DFT (LDA) predicts that HSeY [P-6m2] (+1% biaxial strain in the (0001) plane) has a harmonic average of the effective mass of holes over crystal directions of 0.192 m_e.

DFT (r2SCAN) gives Cd2HgSe4Zn [P3m1] a harmonic average of the effective mass of holes over crystal directions of 0.180 m_e.

PBE+D3 gives ordered BiI0.5Br0.5 [Cm] (+1.5% shear strain between [100] and [010]) a harmonic average of the effective mass of holes over crystal directions of 0.525 m_e, a strain energy per atom of 0.501 meV atom⁻¹ and a shear component of the stress tensor of 0.284 GPa.

DFT (PBEsol) gives ordered Sn0.5Si0.5O2 [C2221] (-1% biaxial strain in the (001) plane) (remark: doubtful) a harmonic average of the effective mass of holes over crystal directions of 3.783 m_e.